Compound  Symmetry  System  lab value  Theory  Remark  Result
trigonal InGa3Al2P6  P3m1, no. 156  -  -  PBEsol  -  lowest optical phonon at the zone centre (negative if imaginary) 43.44 cm⁻¹
tetragonal silver tetraiodocadmate  I-42m, no. 121  -  -  r2SCAN+D4  -  lowest optical phonon at the zone centre (negative if imaginary) 30.82 cm⁻¹; mean electronic relative permittivity 4.423; long-wavelength refractive index (mean over directions) 2.103; birefringence (extraordinary less ordinary index) 0.010
vanadium aluminium carbide MAX phase  P63/mmc, no. 194  +3% uniaxial strain along [1-100]  unstrained V2AlC (MAX phase, P63/mmc): band gap 0 eV (a metal, no gap)  HSE06  -  computed band gap 0.00 eV
orthorhombic Zr2Co2Au  Immm, no. 71  -  -  r2SCAN+SOC  -  magnetic moment 0.15 μB per atom
tetragonal Ti5Cu3  P-4m2, no. 115  -  -  EAM (force field)  doubtful: it relaxed to a cell whose proportions differ from the given one's by over 8%; without LO-TO splitting  highest zone-center phonon 448 cm⁻¹
monoclinic Hg2Zn2Se3Te  Pm, no. 6  -  -  r2SCAN  without LO-TO splitting  highest zone-center phonon 205 cm⁻¹
K2PbBiSb  Ima2  -  -  vdW-DF2  -  volume 46.2 Å³ per atom
cubic RbVN2  Fd-3m, no. 227  -  -  HSE06  -  lattice constant a 8.204 Å; density 3.956 g/cm³; mean distance to the nearest neighbour 2.182 Å; mean distance from Rb to its 20 nearest neighbours 3.462 Å
tetragonal NaMgBN2  I-4m2, no. 119  -1.5% uniaxial strain along [001]  -  PBEsol  without LO-TO splitting  highest zone-center phonon 1688 cm⁻¹
monoclinic PtPdSe4  C2/m, no. 12  +1.5% biaxial strain in the (100) plane, other dimensions held  -  r2SCAN+D3(BJ)  -  density of states within about 0.2 eV of the Fermi level 0.307 states/eV per atom; energy relative to the unstrained cell 6.259 meV/atom; mean in-plane stress, positive in tension 3.218 GPa
Ga2AsSb  P4/nmm  -  GaAs0.5Sb0.5 (alloy, F-43m): band gap 0.81 eV  AM05  -  computed band gap 0.00 eV
tetragonal Hf2NbInC  P4/mmm, no. 123  -  -  HSE06  -  computed band gap 0.00 eV